Computed values

* HfZrTi2Mn2Ru2 in P-4m2: GGA-PBEsol N(E) within ~0.4 eV of E_F 0.838 states/eV per atom, spin polarisation of the electronic states near the Fermi level -20.18 %, maximum site-projected spin moment 0.394 μ_B, MCA energy (positive for easy-axis anisotropy) 0.004 meV/atom, K_u 0.042 MJ/m³, orbital moment of the most magnetic element 0.014 μ_B